Simulation summary

formula & space group & system & functional & remark & result \\
\hline
MnB & Cmcm & Cu substituting for Mn, 1 in 12 & TASK & - & density of states N(E) averaged over approximately E$_{F}$ ± 0.4 eV 0.334 states/eV per atom; degree of spin polarisation around E$_{F}$ -3.56 %; cell spin magnetic moment 26.65 μB; highest spin magnetic moment among all atomic sites 2.747 μB \\
monoclinic AsH$_{4}$NaO$_{5}$ & P2$_{1}$/m & - & LDA & - & computed largest spacing between adjacent energy levels near the Fermi level 4.019 eV; computed ε(lowest unoccupied) − ε(highest occupied) 4.019 eV \\
(10$\bar{1}$0)-oriented trigonal Ba$_{2}$PdSn$_{6}$ surface & P$\bar{3}$m1 & t$_{film}$ = 11.9 Å & HSE12s & - & computed energy gap 0.00 eV \\
(010)-oriented orthorhombic PdRh$_{5}$Y$_{6}$ surface & Cmmm & t$_{film}$ = 7.2 Å & r²SCAN & - & average nearest-neighbor distance 2.890 Å; extent of the slab's atomic coordinates along the surface normal 5.004 Å; shortest interatomic contact 2.803 Å \\
tetragonal AsBSi$_{2}$ & I$\bar{4}$2d & - & PET-MAD-S 1.6 (machine-learned potential) & - & lowest zone-center optical phonon frequency (negative if imaginary) 156.3 cm^-1 \\
monoclinic Al$_{6}$Ti & C2/m & $\mathrm{V_{Al}}$[0] (next to 12 Al), supercell of 56 atoms, under titanium-rich conditions & vdW-DF-C09 & doubtful: it includes the strain energy of another functional's geometry & formation enthalpy 0.69 eV \\
Ba6Ni5O15 & R32 & Pt substituting for Ni (site 2 of 3), 1 in 5 & SOGGA11 & doubtful: it includes the strain energy of another functional's geometry & substitutional energy 0.31 eV \\
tetragonal BaLa$_{3}$ & P4/mmm & - & r²SCAN & - & ΔE$_{f}$ 0.08 eV per atom \\
GdCuGa3 & I4mm & - & HSE12 & - & computed energy gap 0.00 eV \\
monoclinic Ca$_{2}$La$_{2}$Ru & P2/m & $\mathrm{Ni_{Ru}}$, 1-in-6 replacement & r²SCAN & - & unit-cell edge length c 5.972 Å \\
(110)-oriented tetragonal AlCoIrPt surface & P4mm & t$_{film}$ = 7.8 Å & HSE06 & - & density of states N(E) averaged over approximately E$_{F}$ ± 0.2 eV 0.364 states/eV per atom; degree of spin polarisation around E$_{F}$ -33.42 %; highest spin magnetic moment among all atomic sites 2.372 μB \\
monoclinic AuBiO$_{6}$Sr$_{2}$ & C2/m & $\mathrm{Bi_{i}}$[0], periodic cell with 50 atoms & DSH & - & computed ε(lowest unoccupied) − ε(highest occupied) 1.779 eV; cell spin magnetic moment 1 μB; highest spin magnetic moment among all atomic sites 0.245 μB \\
monoclinic Co$_{2}$Cu$_{5}$Ni$_{6}$Pt & Cm & - & EAM (force field) & - & volume per atom 11.4 Å3/atom \\
trigonal Cd$_{3}$SSe$_{5}$Zn$_{3}$ & P3m1 & $\mathrm{V_{Se}}$[0] (site 3 of 5), periodic cell with 36 atoms & DD-RSH-CAM & doubtful & computed largest spacing between adjacent energy levels near the Fermi level 2.074 eV \\
HfCuAl5 & P4/mmm & neutral Cu-on-Hf antisite, 28-atom cell & HISS & - & density of states N(E) averaged over approximately E$_{F}$ ± 0.4 eV 0.297 states/eV per atom \\
tetragonal H$_{6}$NO$_{4}$P & I$\bar{4}$2d & $\mathrm{Si_{P}}$, 1-in-4 replacement & mBEEF & - & cell spin magnetic moment 0.999 μB \\